## cubic CaMgNiH4 (P213)
DFT-r2SCAN results
remark: without LO-TO splitting
highest phonon wavenumber at q = 0 (without LO–TO splitting): 1670 1/cm

## orthorhombic Pr2Cu2O5 (Pbam)
DFT-r2SCAN results
remark: without LO-TO splitting
highest phonon wavenumber at q = 0 (without LO–TO splitting): 652 1/cm

## orthorhombic Ba2MgSb2 (Ibam)
r²SCAN+rVV10 results
remark: without LO-TO splitting
highest phonon wavenumber at q = 0 (without LO–TO splitting): 265 1/cm

## orthorhombic Cs2Pt3NpS6 (Fmmm)
r²SCAN+rVV10 results
remark: has imaginary modes; without LO-TO splitting
highest phonon wavenumber at q = 0 (without LO–TO splitting): 376 1/cm